{"formula": "orthorhombic Al₂CdGeN₄", "sg": "Pmn2₁, #31", "xc": "r2SCAN meta-GGA", "formation energy [eV per atom]": -0.8}
{"formula": "cubic ScYF₆", "sg": "Fm-3m, #225", "xc": "HSE06 hybrid DFT", "calculated band gap [eV]": 9.4}